Simulation summary

| Crystal | Space group | System | Functional | Remark | Result |
|---|---|---|---|---|---|
| tetragonal ordered Sn0.25Si0.75 | P-4m2 | neutral vacant Si site (site 3 of 5), supercell size: 24 atoms | r2SCAN | doubtful | net spin magnetisation per cell 0.386 μ_B; maximum spin magnetic moment on a single atom 0.051 μ_B |
| orthorhombic Hf2TiIrO8 | Cmm2 | - | HSE06 | doubtful | calculated band gap 1.1 eV |
| orthorhombic TiCuAl | Amm2 | Ag substitutional on Cu (site 2 of 3), on 1 of 12 sublattice sites | r2SCAN+rVV10 | doubtful: it includes the strain energy of another functional's geometry | ΔE_sub 0.8 eV |
| rhombohedral titanium dichloride (TiCl2) | R3m | - | PET-MAD-S 1.6+D3(BJ) (machine-learned potential) | - | mean atomic volume 19 A^3/atom |
| monoclinic TlAu3O6 | C2/m | Mn substitutional on Au (site 2 of 2), on 1 of 9 sublattice sites | r2SCAN+rVV10 | - | net spin magnetisation per cell 4 μ_B; maximum spin magnetic moment on a single atom 3.326 μ_B |
| Nb2VWC3 | R3m | (11-20) surface, 6.1 Å film | HSE06 | - | calculated band gap 0.0 eV |
| monoclinic ordered GeS0.4Se0.4Te0.2 (010) surface | Cm | 7.8 Å thick | HISS+SOC | - | calculated minimum vertical band gap 1.565 eV |
| Y2Sc5InN8 | P4/mmm | neutral Y vacancy (site 2 of 2), 32-atom cell, from the pure elements | LDA | doubtful: it includes the strain energy of another functional's geometry | formation energy E_f 9.7 eV |
| orthorhombic ordered In0.5Ga0.5 | Cmmm | - | HISS | doubtful: it includes the strain energy of another functional's geometry | ΔE_mix vs. I4/mmm In and I4/mmm Ga 34.71 meV atom⁻¹ |
| triclinic bismuth sulfide (Bi2S3) | P-1 | neutral vacant S site (2-fold site), Bi-rich environment, 30 atoms per supercell | optB88-vdW | doubtful: it includes the strain energy of another functional's geometry | formation energy E_f 0.9 eV |
| rhombohedral BaNiGa2 (10-10) surface | R-3m | 3.6 Å thick | HSE06 | doubtful: it includes the strain energy of another functional's geometry | surface energy per unit area 1.0 J/m² |
| rhombohedral La3Y5S8 | R-3m | neutral vacant La site, 32-atom supercell, referenced to the pure elements | r2SCAN+SOC | doubtful: it includes the strain energy of another functional's geometry | formation energy E_f 1.6 eV |
| orthorhombic Yb3Co | Pnma | - | r2SCAN+rVV10 | - | density of states N(E) averaged over approximately E_F ± 0.4 eV 8.879 states/eV per atom |
| hcp calcium (0001) surface | - | 12.8 Å thick | HSE06 | doubtful | density of states N(E) averaged over approximately E_F ± 0.2 eV 1.016 states/eV per atom |
| cubic Ba2MgRuO6 | Fm-3m | Mo substitutional on Ru, on 1 of 4 sublattice sites | r2SCAN | not the ground state | density of states N(E) averaged over approximately E_F ± 0.4 eV 0.265 states/eV per atom; spin polarisation of the electronic states near the Fermi level 96.16 %; net spin magnetisation per cell 6 μ_B; maximum spin magnetic moment on a single atom 1.187 μ_B |
| tetragonal Sc4RhPd3 | P4/mmm | Ni substitutional on Pd (next to 6 Pd and 8 Sc), on 1 of 12 sublattice sites | r2SCAN | - | ΔE_sub 0.9 eV |